When Al₂Pd₅U [I4/mmm, No. 139] is calculated with DFT-r2SCAN, the spectral reflectance R(λ) at 450 nm is 50 %, the spectral reflectance R(λ) at 550 nm is 47 %, the spectral reflectance R(λ) at 633 nm is 45 % and the spectral reflectance R(λ) at 650 nm is 46 %.

When half-Heusler BiCuMg [F4̄3m, No. 216] is calculated with DFT-r2SCAN, the spectral reflectance R(λ) at 450 nm is 62 %, the spectral reflectance R(λ) at 550 nm is 50 %, the spectral reflectance R(λ) at 633 nm is 44 % and the spectral reflectance R(λ) at 650 nm is 45 %.